formula & space group & case & functional & remark & result \\
\hline
NaIn2I3 & Immm, orthorhombic & (0 0 1)-oriented surface, film thickness 7.2 Å & TM & - & CBM depth below vacuum 3.5 eV \\
YAu2Al4Si & P4/nmm, tetragonal & - & GGA-PBEsol & - & density of states within about 0.4 eV of the Fermi energy 0.232 states/eV per atom \\
In2Ga2Se3Te & Pm & neutral Ga vacancy (site 4 of 4), 32-atom cell & r2SCAN+D3(BJ) & - & average outward breathing displacement of the defect's nearest neighbours -0.562 Å; largest host-atom relaxation distance 1.686 Å \\
In2GaN3 & P31m, trigonal & v_{N}^0 center (next to 1 Ga and 3 In), 36-atom supercell & GGA-PBEsol & - & optical reflectivity at a wavelength of 589 nm 25.06 %; refractive index at a wavelength of 589 nm 2.882; imaginary refractive index (589 nm) 0.560; refractive index at a wavelength of 193 nm 2.075 \\
InGaS2 & C2/c, monoclinic & (0 1 0)-oriented surface, film thickness 11.9 Å & r2SCAN+SOC & - & E_surf 0.3 J/m2 \\
Th2Pd2In & P4/mbm, tetragonal & - & HSE & - & density of states within about 0.4 eV of the Fermi energy 0.569 states/eV per atom \\
Zn3Sb2 & P-1, triclinic & (1 0 0)-oriented surface, film thickness 12.7 Å & HSE & - & calculated bandgap energy 0.8 eV \\
Ti2NAs & R3m, rhombohedral & v_{Ti}^0 center (site 1 of 2), 28-site supercell, all Δμ = 0 relative to the elemental phases & SG4 & doubtful: it includes the strain energy of another functional's geometry & defect formation enthalpy ΔHf 4.1 eV \\
ScNi2Pt3 & Cmmm, orthorhombic & - & MACE-MPA-0 (machine-learned potential) & - & elastic Debye temperature θD 285.6 K \\
YPtAs & P63/mmc & Hf substituting for Y (site 1 of 2), 1 in 12 & HSE & - & density of states within about 0.4 eV of the Fermi energy 0.215 states/eV per atom \\
Zr2Pt3Si4 & Cmce, orthorhombic & (1 1 0)-oriented surface, film thickness 5.1 Å & r²SCAN & - & density of states within about 0.2 eV of the Fermi energy 0.385 states/eV per atom \\
TaMo2Si6 & C2/m, monoclinic & (0 0 1)-oriented surface, film thickness 9.0 Å & BEEF-vdW & doubtful: it includes the strain energy of another functional's geometry & E_surf 2.5 J/m2 \\